At the r²SCAN+rVV10 + SOC level, Bi_O in free-standing monolayer BiOCl (remark: such values missed their lab check) shows a charge-state transition level (−/2−) referenced to the VBM of 3.19 eV, a charge-state transition level (−/2−) under the CBM of -0.34 eV and an absolute (-1/-2) transition level (vacuum level = 0) of -4.55 eV. At the scalar-relativistic MP2 level, a free pair of neutral carbon and vanadium atoms (classical trajectories on the repulsive branch of the lowest potential curve found, at the stated c.m. energy) (remark: not checked against measurements) shows a momentum-transfer cross section at 100 eV of 1.85 Å², a momentum-transfer cross section at 300 eV of 1.08 Å², a momentum-transfer cross section at 1000 eV of 0.479 Å² and a momentum-transfer cross section at 3000 eV of 0.191 Å². According to HSE06-D3(BJ)//r²SCAN+rVV10, the reaction SiHCl3(g) → SiHCl2* + Cl* (dissociative adsorption) at two neighbouring rebonded atoms at a step's foot (bare Ge and bare Ge) on otherwise hydrogen-terminated Si(001) 2x1 surface with rebonded SB-type steps (4.73 nm² supercell) (remark: not checked against measurements) has an E_ads of the unreacted molecule (negative = bound) of -0.57 eV and an energy change on going from the separated reactants to the product of -2.06 eV. At the HSE06 level, wurtzite Al0.67Sc0.33N co-doped with Ca (4.17% of cation sites) and Ti (4.17% of cation sites) (fully relaxed, single Al28Sc16Ti2Ca2N48 SQS) (remark: the same calculation in r2SCAN+rVV10 missed its lab check) shows an ordinary component of the high-frequency dielectric tensor, E ⊥ c of 4.90 and an ε_zz^∞ (z ∥ c) of 5.15. According to HSE06 + transition-state theory with r²SCAN prefactors, an O vacancy in amorphous In-Ga-Zn oxide (In:Ga:Zn = 1:3:2) (168-atom sample no. 1) (remark: a learned potential made the glass; not checked against measurements; corrected for the glass's own relaxation) has a log10 of the defect diffusion coefficient in cm²/s at 100 °C, with the Fermi level at the CBM and trapping at charge 0 of -23.5, a log10 of the defect diffusion coefficient in cm²/s at 200 °C, with the Fermi level at the CBM and trapping at charge 0 of -18.8, a log10 of the defect diffusion coefficient in cm²/s at 300 °C, with the Fermi level at the CBM and trapping at charge 0 of -15.8 and a log10 of the defect diffusion coefficient in cm²/s at 400 °C, with the Fermi level at the CBM and trapping at charge 0 of -13.7. At the PBEsol on r²SCAN geometries level, Ni diffusion via vacancies in CoSi2 (Fm-3m) (substituting for Co, as a complex with a vacant Co site) (remark: not checked against measurements) shows a binding energy of the solute–vacancy pair (positive values mean binding) of -0.01 eV. At the r²SCAN+rVV10 level, SiCl4 on 1 ML H-capped Ge(111) (one H atop each top Ge) (associative (non-dissociative) adsorption at 0.80 nm⁻²) shows a deformation energy of the surface of 0.00 eV, an adsorbate contribution to the deformation energy of 0.00 eV, an interaction energy of the deformed adsorbate and surface of -0.27 eV, a nonlocal dispersion contribution to the adsorption energy of -0.23 eV, an adsorption-induced change in zero-point energy of 0.01 eV and a top harmonic vibrational wavenumber of the adsorbate of 615 1/cm. According to r²SCAN + SOC, Ba3Rh4Ge16 (I4/mmm) (r2SCAN-relaxed structure) has a ballistic-limit conductance per cross-sectional area, current crossing the (001) plane of 0.229 ×10¹⁵ S/m², a ballistic-limit conductance per cross-sectional area, current crossing the (100) plane of 0.355 ×10¹⁵ S/m², a ballistic-limit conductance per cross-sectional area, current crossing the (110) plane of 0.348 ×10¹⁵ S/m², a ballistic-limit conductance per cross-sectional area, current crossing the (101) plane of 0.347 ×10¹⁵ S/m² and a ballistic-limit conductance per cross-sectional area, current crossing the (111) plane of 0.345 ×10¹⁵ S/m².